Calculated properties

UCu2Si2 (P4/nmm, #129); PET-OMat-S (machine-learned potential); elastic stiffness c44 62.02 GPa; Poisson's ratio (Voigt–Reuss–Hill average) 0.306; longitudinal wave velocity of the polycrystalline aggregate 4.648 km s⁻¹; shear sound speed (polycrystalline) 2.458 km s⁻¹; Debye characteristic temperature from elastic data 326.2 K
Rb2KAs (P63/mmc, #194); MACE-MPA-0 (machine-learned potential); elastic stiffness c44 5.99 GPa; Poisson's ratio (Voigt–Reuss–Hill average) 0.289; longitudinal wave velocity of the polycrystalline aggregate 2.852 km s⁻¹; shear sound speed (polycrystalline) 1.553 km s⁻¹; Debye characteristic temperature from elastic data 149.1 K
HgBe7S6Se2 (P3m1, #156); PET-OMat-S (machine-learned potential); elastic stiffness c44 43.61 GPa; Poisson's ratio (Voigt–Reuss–Hill average) 0.238; longitudinal wave velocity of the polycrystalline aggregate 6.136 km s⁻¹; shear sound speed (polycrystalline) 3.598 km s⁻¹; Debye characteristic temperature from elastic data 466.8 K
WPt5 (P4/mmm, #123); PET-OMat-S (machine-learned potential); elastic stiffness c44 85.70 GPa; Poisson's ratio (Voigt–Reuss–Hill average) 0.354; longitudinal wave velocity of the polycrystalline aggregate 4.165 km s⁻¹; shear sound speed (polycrystalline) 1.977 km s⁻¹; Debye characteristic temperature from elastic data 264.9 K
TiCoCuZn (F-43m); HSE06; elastic stiffness c44 118.5 GPa; highest spin moment of any atom 1.899 μ_B; Poisson's ratio (Voigt–Reuss–Hill average) 0.265; longitudinal wave velocity of the polycrystalline aggregate 5.633 km s⁻¹; shear sound speed (polycrystalline) 3.187 km s⁻¹; Debye characteristic temperature from elastic data 445.2 K
Y12TlSn3 (P4/mmm, #123); SevenNet-0 (machine-learned potential); elastic stiffness c44 13.79 GPa; Poisson's ratio (Voigt–Reuss–Hill average) 0.420
CdSnSe (R3m); SevenNet-0 (machine-learned potential) (remark: doubtful: it relaxed to a cell whose proportions differ from the given one's by over 8%); elastic stiffness c44 1.23 GPa; Poisson's ratio (Voigt–Reuss–Hill average) 0.390
RbAuC2 (P4/mmm); PET-MAD-S 1.6+D3(BJ) (machine-learned potential); elastic stiffness c44 0.36 GPa; Poisson's ratio (Voigt–Reuss–Hill average) 0.307